Calculated properties

With r2SCAN+rVV10, we obtain for wurtzite AlN co-doped with Mg (8.33% of cation sites) and Ta (4.17% of cation sites) (no applied stress, one SQS realization with cell contents Al42Mg4Ta2N48, uniformly poled (one domain)) (remark: this method missed its lab check) a piezoelectric strain constant d33 of 7.2 pm/V, a piezoelectric strain constant d31 of -2.8 pm/V, a piezoelectric strain constant d15 of -2.6 pm/V and a clamped-film piezoelectric coefficient d33,f along c of 5.23 pm/V.
With r2SCAN+rVV10, we obtain for wurtzite AlN with Sc on 41.7% of the cation sites, with the dopants filling whole columns along c (stress-free, Al28Sc20N48 cell, single domain) a piezoelectric strain constant d33 of 34.1 pm/V, a piezoelectric strain constant d31 of -11.8 pm/V, a piezoelectric strain constant d15 of -2.0 pm/V and a clamped-film piezoelectric coefficient d33,f along c of 16.41 pm/V.
With HSE06 hybrid DFT, we obtain for orthorhombic Pca2_1 ZrO2 with Gd and Ga on 6.25% and 6.25% of the cation sites and compensating V_O on 3.12% of the O sites (0 GPa, Zr28Gd2Ga2O62 quasirandom supercell, single configuration, single domain, 1-axis on the long axis, 3-axis on the polarization vector as defined from cubic fluorite) (remark: not checked against measurements; uncertain, as one strain is very soft; functionals disagree widely) a piezoelectric strain constant d33 of 24.3 pm/V.
Calculations on wurtzite Al0.67Sc0.33N with 2.08% Be on the cation sublattice and 2.08% O on the anion sublattice (no applied stress, one SQS realization with cell contents Al31Sc16BeN47O, uniformly poled (one domain)) with DFT-LDA (remark: the same calculation in r2SCAN+rVV10 missed its lab check) yield a piezoelectric strain constant d33 of 33.7 pm/V, a piezoelectric strain constant d31 of -11.7 pm/V, a piezoelectric strain constant d15 of -2.3 pm/V and a clamped-film piezoelectric coefficient d33,f along c of 16.40 pm/V.
Calculations on polar orthorhombic (Pca21) Hf0.75Zr0.25O2 with Sr on 6.25% of the cation sites and compensating vacancies on 3.12% of the O sites (stress-free, one quasi-random Hf23Zr7Sr2O62 cell, single domain, axis 1 the long one and 3 along the polarization as counted from fluorite) with DFT (PBEsol) (remark: not checked against measurements) yield a piezoelectric strain constant d33 of -2.3 pm/V, a piezoelectric strain constant d31 of -1.4 pm/V, a piezoelectric strain constant d32 of -3.5 pm/V, a piezoelectric strain constant d15 of -3.4 pm/V, a piezoelectric strain constant d24 of 6.4 pm/V and a clamped-film piezoelectric coefficient d33,f along c of -3.94 pm/V.
Calculations on polar o-Hf0.5Zr0.5O2 with 9.38% of the cations replaced by Co and 4.69% of the O sites left vacant as compensation (0 GPa, Zr15Hf14Co3O61 quasirandom supercell, single configuration, single domain, 1-axis on the long axis, 3-axis on the polarization vector as defined from cubic fluorite) with r2SCAN+rVV10 (remark: not checked against measurements) yield a piezoelectric strain constant d33 of -2.2 pm/V, a piezoelectric strain constant d31 of 4.3 pm/V, a piezoelectric strain constant d32 of -3.7 pm/V, a piezoelectric strain constant d15 of 5.8 pm/V, a piezoelectric strain constant d24 of 17.7 pm/V and a clamped-film piezoelectric coefficient d33,f along c of -2.25 pm/V.
Calculations on wurtzite Al0.67Sc0.33N with 2.08% Zn on the cation sublattice and 2.08% O on the anion sublattice (no applied stress, one SQS realization with cell contents Al31Sc16ZnN47O, uniformly poled (one domain)) with r2SCAN meta-GGA (remark: the same calculation in r2SCAN+rVV10 missed its lab check) yield a piezoelectric strain constant d33 of 24.3 pm/V, a piezoelectric strain constant d31 of -8.6 pm/V, a piezoelectric strain constant d15 of -2.5 pm/V and a clamped-film piezoelectric coefficient d33,f along c of 13.20 pm/V.
With r2SCAN meta-GGA, we obtain for wurtzite Al0.67Sc0.33N with 4.17% Zn on the cation sublattice and 4.17% O on the anion sublattice (no applied stress, one SQS realization with cell contents Al30Sc16Zn2N46O2, uniformly poled (one domain)) (remark: the same calculation in r2SCAN+rVV10 missed its lab check) a piezoelectric strain constant d33 of 26.2 pm/V, a piezoelectric strain constant d31 of -9.0 pm/V, a piezoelectric strain constant d15 of -2.2 pm/V and a clamped-film piezoelectric coefficient d33,f along c of 14.26 pm/V.
With r2SCAN+rVV10, we obtain for polar orthorhombic (Pca21) ZrO2 with Sm on 12.5% of the cation sites and compensating vacancies on 3.12% of the O sites (stress-free, one quasi-random Zr28Sm4O62 cell, single domain, axis 1 the long one and 3 along the polarization as counted from fluorite) (remark: not checked against measurements; a more distorted form of the stress-free polar phase is lower) a piezoelectric strain constant d33 of -2.4 pm/V, a piezoelectric strain constant d31 of 2.4 pm/V, a piezoelectric strain constant d32 of -3.0 pm/V, a piezoelectric strain constant d15 of 0.7 pm/V, a piezoelectric strain constant d24 of 12.8 pm/V and a clamped-film piezoelectric coefficient d33,f along c of -2.71 pm/V.
With r2SCAN+rVV10, we obtain for Pca21-phase ZrO2 with germanium on 6.25% of its cation sites and charge-uncompensated vacancies on 3.12% of its O sites (0 GPa, Zr30Ge2O62 quasirandom supercell, single configuration, single domain, 1-axis on the long axis, 3-axis on the polarization vector as defined from cubic fluorite) (remark: not checked against measurements; functionals disagree widely) a piezoelectric strain constant d33 of -3.9 pm/V and a clamped-film piezoelectric coefficient d33,f along c of -6.17 pm/V.
Calculations on wurtzite AlN co-doped with Mg (4.17% of cation sites) and Sn (4.17% of cation sites) (no applied stress, one SQS realization with cell contents Al44Mg2Sn2N48, uniformly poled (one domain)) with r2SCAN+rVV10 (remark: this method missed its lab check) yield a piezoelectric strain constant d33 of 5.6 pm/V, a piezoelectric strain constant d31 of -2.3 pm/V, a piezoelectric strain constant d15 of -2.9 pm/V and a clamped-film piezoelectric coefficient d33,f along c of 4.22 pm/V.
Calculations on Pca2₁ ZrO2 with 6.25% Gd on cation sites and 3.12% F on anion sites (0 GPa, Zr30Gd2O62F2 quasirandom supercell, single configuration, single domain, 1-axis on the long axis, 3-axis on the polarization vector as defined from cubic fluorite) with r2SCAN+rVV10 (remark: not checked against measurements) yield a piezoelectric strain constant d33 of -2.6 pm/V, a piezoelectric strain constant d31 of -2.5 pm/V, a piezoelectric strain constant d32 of -2.8 pm/V, a piezoelectric strain constant d15 of -2.8 pm/V, a piezoelectric strain constant d24 of 9.2 pm/V and a clamped-film piezoelectric coefficient d33,f along c of -4.34 pm/V.
With DFT (PBEsol), we obtain for polar o-ZrO2 with 6.25% of the cations replaced by In and 1.56% of the O sites left vacant as compensation (0 GPa, Zr30In2O63 quasirandom supercell, single configuration, single domain, 1-axis on the long axis, 3-axis on the polarization vector as defined from cubic fluorite) (remark: not checked against measurements) a piezoelectric strain constant d33 of -1.9 pm/V, a piezoelectric strain constant d31 of -2.2 pm/V, a piezoelectric strain constant d32 of -2.6 pm/V, a piezoelectric strain constant d15 of -2.0 pm/V, a piezoelectric strain constant d24 of 9.7 pm/V and a clamped-film piezoelectric coefficient d33,f along c of -3.53 pm/V.
With DFT-LDA, we obtain for Pca2₁ Hf0.5Zr0.5O2 with 3.12% Al on cation sites and 1.56% F on anion sites (0 GPa, Zr16Hf15AlO63F quasirandom supercell, single configuration, single domain, 1-axis on the long axis, 3-axis on the polarization vector as defined from cubic fluorite) (remark: not checked against measurements) a piezoelectric strain constant d33 of -2.8 pm/V, a piezoelectric strain constant d31 of -1.8 pm/V, a piezoelectric strain constant d32 of -2.3 pm/V, a piezoelectric strain constant d15 of -2.5 pm/V, a piezoelectric strain constant d24 of 8.1 pm/V and a clamped-film piezoelectric coefficient d33,f along c of -4.18 pm/V.
Calculations on wurtzite GaN with 4.17% Yb on the cation sublattice (no applied stress, one SQS realization with cell contents Ga46Yb2N48, uniformly poled (one domain)) with DFT (PBEsol) (remark: the same calculation in r2SCAN+rVV10 missed its lab check) yield a piezoelectric strain constant d33 of 3.4 pm/V, a piezoelectric strain constant d31 of -1.7 pm/V, a piezoelectric strain constant d15 of -3.5 pm/V and a clamped-film piezoelectric coefficient d33,f along c of 2.40 pm/V.
With DFT-LDA, we obtain for wurtzite AlN co-doped with In (4.17% of cation sites) and Gd (4.17% of cation sites) (no applied stress, one SQS realization with cell contents Al44In2Gd2N48, uniformly poled (one domain)) (remark: the same calculation in r2SCAN+rVV10 missed its lab check) a piezoelectric strain constant d33 of 6.8 pm/V, a piezoelectric strain constant d31 of -2.9 pm/V, a piezoelectric strain constant d15 of -3.7 pm/V and a clamped-film piezoelectric coefficient d33,f along c of 4.83 pm/V.